At the transition-state theory on optB88-vdW//r²SCAN+rVV10 level, the reaction O-H* + SiH3(nBu) → O-SiH2(nBu)* + H2 (SiH3(nBu) = butylsilane) on amorphous HfO2 with 6.7 OH per nm² (1.19 nm² cell, gas at 10 Pa) (remark: r2SCAN+rVV10 missed its lab check on sticking probabilities; a lower path may exist; one patch of a glass that a learned potential made) shows an Arrhenius activation energy at 250 °C, relative to the adsorbed state of 1.27 eV, a lg(k/s⁻¹) for the reaction starting from the adsorbed state, 250 °C of -1.4, a common logarithm of the rate coefficient for the reverse process (per second) at 250 °C of -8.0 and a log10 of the reaction probability at 250 °C of -10.4. At the transition-state theory on r²SCAN+rVV10 level, the reaction F* + Hf(NMe2)4 → NMe2* + HfF(NMe2)3 (Hf(NMe2)4 = tetrakis(dimethylamido)hafnium) on TiN(111) with F adsorbed at full coverage in the would-be N positions of the next layer (0.93 nm² periodic slab, gas held at 10 Pa) (remark: this method missed its lab check on sticking probabilities; crowded by its periodic images; the saddle may be that of another motion) shows an Arrhenius activation energy at 250 °C, relative to the adsorbed state of 1.54 eV, a lg(A/s⁻¹) for the forward reaction of the adsorbed reactant, T = 250 °C of 10.6, a lg(k/s⁻¹) for the reaction starting from the adsorbed state, 250 °C of -4.2 and a log10 of the reaction probability at 250 °C of -18.3. According to transition-state theory on HSE06-D3(BJ)//r²SCAN+rVV10, the reaction MoO2(acac)2 → MoC10H14O5* + O* (MoO2(acac)2 = bis(acetylacetonato)dioxomolybdenum) on Si(100)-(2×1), with one H on each dimer atom (2.36 nm² cell, gas at 10 Pa) (remark: r2SCAN+rVV10 missed its lab check on sticking probabilities) has an Arrhenius activation energy at 250 °C, relative to the adsorbed state of 0.75 eV, a lg(k/s⁻¹) for the reaction starting from the adsorbed state, 250 °C of 4.2 and a log10(forward TOF / s⁻¹) at 250 °C, without the back reaction of -0.7. According to transition-state theory on r²SCAN+rVV10, the reaction Ru(EtCp)2 → C14H17Ru* + H* (by C-H scission; Ru(EtCp)2 = bis(ethylcyclopentadienyl)ruthenium) at a full inhibitor layer of isopropanol (bound by iPrOH → C3H7O* + ½ H2; 3.4 per nm²), less one molecule per cell, on bare Cu(111) surface (1.48 nm² periodic slab, gas held at 10 Pa) (remark: not checked against measurements; the inhibitors move aside, over an unknown barrier; with estimated vibrations) has an Arrhenius activation energy at 250 °C, relative to the adsorbed state of 1.16 eV, a lg(A/s⁻¹) for the forward reaction of the adsorbed reactant, T = 250 °C of 13.9, a lg(k/s⁻¹) for the reaction starting from the adsorbed state, 250 °C of 2.7, a common logarithm of the rate coefficient for the reverse process (per second) at 250 °C of 6.2 and a log10 of the reaction probability at 250 °C of -6.7. According to transition-state theory on rev-vdW-DF2//r²SCAN+rVV10, the reaction Hf(MeCp)2Me(OMe) → Hf(MeCp)2(OMe)* + Me* (Hf(MeCp)2Me(OMe) = methoxo(methyl)bis(methylcyclopentadienyl)hafnium) on Ru(0001) with O adatoms occupying 25% of the hcp hollow sites in a (2×2) array (1.01 nm² periodic slab, gas held at 10 Pa) (remark: this method missed its lab check on sticking probabilities; a lower path may exist; crowded by its periodic images) has an Arrhenius activation energy at 250 °C, relative to the adsorbed state of 0.13 eV, a lg(k/s⁻¹) for the reaction starting from the adsorbed state, 250 °C of 12.2, a common logarithm of the rate coefficient for the reverse process (per second) at 250 °C of 0.7 and a log10(forward TOF / s⁻¹) at 250 °C, without the back reaction of 4.1. At the transition-state theory on HSE06-D3(BJ)//r²SCAN+rVV10 level, the reaction O-H* + Ru(EtCp)(NC4H4) → O-Ru(EtCp)* + pyrrole (Ru(EtCp)(NC4H4) = (ethylcyclopentadienyl)(pyrrolyl)ruthenium) at a full inhibitor layer of (dimethylamino)trimethylsilane (bound by SiMe3(NMe2) + H* → SiC3H9* + C2H7N; 2.8 per nm²), less one molecule per cell, on amorphous SiO₂ with 4.1×10¹⁴ OH/cm² (1.45 nm² periodic slab, gas held at 10 Pa) (remark: not checked against measurements; from a constrained structure, not a true saddle; one patch of a glass that a learned potential made; the slab has a lower form; the top may be a constrained point on the way into the layer; with estimated vibrations) shows an Arrhenius activation energy at 250 °C, relative to the adsorbed state of 1.24 eV, a lg(k/s⁻¹) for the reaction starting from the adsorbed state, 250 °C of -0.1, a common logarithm of the rate coefficient for the reverse process (per second) at 250 °C of 7.1 and a log10 of the reaction probability at 250 °C of -11.7. According to transition-state theory on optB88-vdW//r²SCAN+rVV10, the reaction [C4H9S]* + Ru(EtCp)2 → EtCp* + [C4H9S]Ru(EtCp) (Ru(EtCp)2 = bis(ethylcyclopentadienyl)ruthenium) at a full inhibitor layer of butanethiol (bound by BuSH → C4H9S* + ½ H2; 5.3 per nm²), less one molecule per cell, on (110) face of tungsten with a half monolayer of atomic oxygen adsorbed in threefold hollow positions (2×1 periodicity) (1.70 nm² periodic slab, gas held at 10 Pa) (remark: not checked against measurements; a lower path may exist; from a constrained structure, not a true saddle; the reference layer relaxed to a lower form; with estimated vibrations) has an Arrhenius activation energy at 250 °C, relative to the adsorbed state of 4.77 eV, a lg(k/s⁻¹) for the reaction starting from the adsorbed state, 250 °C of -32.4 and a log10 of the reaction probability at 250 °C of -42.9. According to transition-state theory on optB88-vdW//r²SCAN+rVV10, the reaction [C2H4S2]H* + Hf(NMe2)4 → [C2H4S2]Hf(NMe2)3* + HNMe2 (Hf(NMe2)4 = tetrakis(dimethylamido)hafnium) at a full inhibitor layer of 1,2-ethanedithiol (bound by ethanedithiol + NH2* → C2H5S2* + NH3; 3.4 per nm²), less one molecule per cell, on amorphous Si3N4 with 4.3 NH2 and 4.3 NH per nm² (1.16 nm² cell, gas at 10 Pa) (remark: not checked against measurements; its edge-sharing tetrahedra may be unusually reactive; one patch of a glass that a learned potential made; the reference layer relaxed to a lower form; the slab has a lower form; with estimated vibrations) has an Arrhenius activation energy at 250 °C, relative to the adsorbed state of 0.26 eV, a lg(k/s⁻¹) for the reaction starting from the adsorbed state, 250 °C of 10.6, a common logarithm of the rate coefficient for the reverse process (per second) at 250 °C of 8.5 and a log10 of the reaction probability at 250 °C of -0.1.